Calculated properties

Task: estimate the r²SCAN+rVV10 result for the reaction O-ZnEt* + H2O → O-Zn(OH)* + C2H6 (co-reactant's ligand exchange; following O-H* + ZnEt2 → O-ZnEt* + C2H6; the grafted Zn is bonded to one O and one OH of the surface) on hydroxylated rutile-phase SnO2(110) bearing 4.7 terminal and 4.7 bridging OH groups per nm² (1.29 nm² surface cell) (remark: sensitive to the slab's thickness).
Answer: net Bader charge of the reacting Zn atom at the saddle point 1.26 e, net Bader charge of the reacting C atom at the saddle point -0.39 e, net Bader charge of the reacting O atom at the saddle point -1.25 e and net Bader charge of the reacting H atom at the saddle point 0.45 e